Formula, Case, Theory, Remark, "Upper-bound log10 k(p→∞) at 200 °C, with k in s⁻¹", "Upper-bound log10 k(p→∞) at 300 °C, with k in s⁻¹", "Upper-bound log10 k(p→∞) at 400 °C, with k in s⁻¹"
the gas-phase reaction Ta(CH2SiMe3)Cl4 → TaCl4 + CH2SiMe3, -, a collision-limit estimate on ωB97M-V//PBE0-D3(BJ), not checked against measurements, -5.7, -1.0, 2.2
gas-phase reaction SiH3(GeH3) → SiH3 + GeH3, -, a collision-limit estimate on CCSD(T)//PBE0-D3(BJ), not checked against measurements, -15.7, -9.9, -5.8
the gas-phase reaction Ga(NH2)3 → Ga(NH2)2 + NH2, -, a collision-limit estimate on r2SCAN-D4//PBE0-D3(BJ), not checked against measurements, -19.7, -13.1, -8.4
the gas-phase reaction SeH(NH2) → SeH + NH2, -, a collision-limit estimate on ωB97M(2)//PBE0-D3(BJ), not checked against measurements, -9.3, -4.6, -1.4
gas-phase reaction ScCl3(NH2Me) → ScCl3 + MeNH2, -, a collision-limit estimate on ωB97M(2)//PBE0-D3(BJ), not checked against measurements, -1.1, 2.2, 4.5
gas-phase reaction Cu(acac)(C2Me2) → Cu(acac) + butyne, "C2Me2: 2-butyne, acac: acetylacetonato, butyne: 2-butyne", a collision-limit estimate on PBE0-D3(BJ), not checked against measurements, 0.6, 3.8, 6.0
gas-phase reaction SiMe3(OiPr) → SiMe3 + OiPr, -, a collision-limit estimate on CCSD(T)//PBE0-D3(BJ), not checked against measurements, -35.9, -26.2, -19.4
the gas-phase reaction NiCl2(OMe2) → NiCl2 + Me2O, -, a collision-limit estimate on r2SCAN-D4//PBE0-D3(BJ), not checked against measurements, 7.7, 9.2, 10.3
gas-phase reaction CH3Br → CH3 + Br, -, a collision-limit estimate on r2SCAN-D4//PBE0-D3(BJ), not checked against measurements, -13.9, -8.6, -4.8
gas-phase reaction GaMe2(OEt) → GaMe(OEt) + Me, -, a collision-limit estimate on ωB97M(2)//PBE0-D3(BJ), not checked against measurements, -16.5, -10.4, -6.1
gas-phase reaction Zn(GeH3)Cl → ZnCl + GeH3, -, a collision-limit estimate on ωB97M-V//PBE0-D3(BJ), not checked against measurements, -13.8, -8.3, -4.4
the gas-phase reaction TaBr2 → TaBr + Br, -, a collision-limit estimate on ωB97M-V//PBE0-D3(BJ), not checked against measurements; a ground state's spin is unsure; spin-orbit coupling is treated only roughly, -31.7, -23.3, -17.4
gas-phase reaction SnCl3(OEt) → SnCl3 + OEt, -, a collision-limit estimate on r2SCAN-D4//PBE0-D3(BJ), not checked against measurements, -10.7, -5.4, -1.7
the gas-phase reaction AlCl2(OtBu) → AlCl2 + OtBu, -, a collision-limit estimate on ωB97M(2)//PBE0-D3(BJ), not checked against measurements, -33.6, -24.3, -17.7
gas-phase reaction NH2Br → NHBr + H, -, a collision-limit estimate on ωB97M-V//PBE0-D3(BJ), not checked against measurements, -26.6, -19.0, -13.7
the gas-phase reaction Hf(MeCp)H3 → Hf(MeCp)H2 + H, -, a collision-limit estimate on CCSD(T)//PBE0-D3(BJ), not checked against measurements, -19.3, -12.9, -8.4
gas-phase reaction Ti(MeCp)H3 → Ti(MeCp)H2 + H, -, a collision-limit estimate on ωB97M(2)//PBE0-D3(BJ), not checked against measurements, -9.0, -4.4, -1.1
gas-phase reaction GeH2Me2 → GeH2Me + Me, -, a collision-limit estimate on ωB97M-V//PBE0-D3(BJ), not checked against measurements, -17.7, -11.4, -6.9
gas-phase reaction SiH3(NHiPr) → SiH3 + NHiPr, -, a collision-limit estimate on ωB97M(2)//PBE0-D3(BJ), not checked against measurements, -26.3, -18.4, -12.9
gas-phase reaction SnH2(NMe3) → SnH2 + NMe3, -, a collision-limit estimate on PBE0-D3(BJ), not checked against measurements, 6.1, 8.0, 9.3
gas-phase reaction Ti(SH)4 → Ti(SH)3 + SH, -, a collision-limit estimate on PBE0-D3(BJ), not checked against measurements, -13.5, -7.9, -3.9
gas-phase reaction NbCl5(NH3) → NbCl5 + NH3, -, a collision-limit estimate on CCSD(T)//PBE0-D3(BJ), not checked against measurements, 4.2, 6.2, 7.7
gas-phase reaction SnH3(CF3) → SnH3 + CF3, -, a collision-limit estimate on PBE0-D3(BJ), not checked against measurements, -10.5, -5.5, -2.0
gas-phase reaction Lu(OiPr)3 → Lu(OiPr)2 + OiPr, -, a collision-limit estimate on ωB97M-V//PBE0-D3(BJ), not checked against measurements, -31.6, -22.8, -16.7
the gas-phase reaction GaMeCl2 → GaCl2 + Me, -, a collision-limit estimate on r2SCAN-D4//PBE0-D3(BJ), not checked against measurements, -14.4, -8.7, -4.8
gas-phase reaction CdEt2 → CdEt + Et, -, a collision-limit estimate on PBE0-D3(BJ), not checked against measurements, -4.3, -0.1, 2.8
gas-phase reaction BiCl → Bi + Cl, -, a collision-limit estimate on r2SCAN-D4//PBE0-D3(BJ), not checked against measurements; spin-orbit coupling is treated only roughly, -18.5, -12.6, -8.6
gas-phase reaction Ru(chd)(CO)3 → Ru(CO)3 + chd, "chd: 1,3-cyclohexadiene", a collision-limit estimate on r2SCAN-D4//PBE0-D3(BJ), not checked against measurements, -9.1, -3.9, -0.2
the gas-phase reaction NiCl2(cod) → NiCl(cod) + Cl, "cod: 1,5-cyclooctadiene", a collision-limit estimate on CCSD(T)//PBE0-D3(BJ), not checked against measurements; a ground state's spin is unsure, -8.3, -3.9, -0.9
gas-phase reaction WOF4(SMe2) → WOF4 + Me2S, -, a collision-limit estimate on ωB97M(2)//PBE0-D3(BJ), not checked against measurements, 8.8, 10.4, 11.4
the gas-phase reaction LiF → Li + F, -, a collision-limit estimate on ωB97M(2)//PBE0-D3(BJ), not checked against measurements, -46.5, -35.7, -28.1
gas-phase reaction [La(NHtBu)3]2 → 2 La(NHtBu)3, -, a collision-limit estimate on ωB97M(2)//PBE0-D3(BJ), not checked against measurements, -4.6, -0.3, 2.7